Calculated properties

The (100) surface of MgHfBi (P4/nmm) (6.5 Å film) was studied in LDA, where its work function Φ equals 4.1 eV. Within r2SCAN, a (0001)-oriented Pt3Cr surface (P63/mmc) (11.2 Å film) is found to have a work function Φ of 5.2 eV. a (010)-oriented GaZn2LaGe surface (Imm2) (8.6 Å film) was studied in BLYP, where its work function Φ equals 3.2 eV. a (100)-oriented MoTa5 surface (C2/m) (14.7 Å film) was studied in HSE12, where its work function Φ equals 3.7 eV. A (110) film of MgY2Sc (about 7 Å thick, with Al for the outermost Mg) was studied in LDA, where its work function Φ equals 3.3 eV. Within r2SCAN, a (100)-oriented Pd8SbP2 surface (C2/m) (3.5 Å film) is found to have a work function Φ of 4.6 eV. Within PBEsol, the (100) surface of SrIrBN (P4/nmm) (9.4 Å film) is found to have a work function Φ of 3.9 eV. Within r2SCAN, the (11-20) surface of CuFeSb (R3m) (4.1 Å film) is found to have a work function Φ of 4.5 eV. The (100) surface of FeCoPt2 (I4/mmm) (3.8 Å film) was studied in PBEsol+SOC, where its work function Φ equals 5.1 eV. Within HSE06, the (10-10) surface of Pd6Sb2P (P-62m) (18.0 Å film) is found to have a work function Φ of 4.7 eV. Within PBEsol, a slab model of the (100) surface of Ni4Fe (about 7 Å thick ({211} on the underlying cubic axes), with Pd for the outermost Ni) is found to have a work function Φ of 4.9 eV. Within PBEsol, a slab model of the (100) surface of NiRuMo2 (about 8 Å thick ({110} on the underlying tetragonal axes)) is found to have a work function Φ of 4.6 eV.